When In2CuNi2 [P-3m1, No. 164] is calculated with PBEsol, the lowest optical phonon at the zone centre (negative if imaginary) is 106.5 cm⁻¹.
We ran r2SCAN on Au2Sr2Ba5 [P-3m1, No. 164] and found that its formation energy is -0.32 eV/atom.